| Compound | Case | Functional | Remark | Stable charge across the gap of amorphous InGaZnO4 [e] |
|---|---|---|---|---|
| missing O atom with H added, near the boundary of amorphous SiO₂ on amorphous InGaZnO₄ | 2.2 Å from interface 1 on the amorphous InGaZnO₄ side | r2SCAN meta-GGA | one site in one model; shallow levels aren't counted; the passivant doesn't stay bonded at the defect; includes a wider rearrangement of the stack; its depth differs with its charge | 3 |
| missing O atom near the interface of amorphous Al₂O₃ with amorphous InGaZnO₄ | interface 2, depth 3.9 Å into a-InGaZnO₄, CN(Ga) = 3, CN(Zn) = 1 | HSE06 hybrid DFT | one site in one model; shallow levels aren't counted; a lower structure may be missing | 2 |
| an O vacancy near the interface of amorphous HfO2 on amorphous InGaZnO4 | 1.4 Å into the amorphous InGaZnO4 from interface 1, at a site bonded to 1 Ga + 2 Zn | r2SCAN meta-GGA | one site in one model; shallow levels aren't counted; includes a wider rearrangement of the stack; a lower structure may be missing | 2 |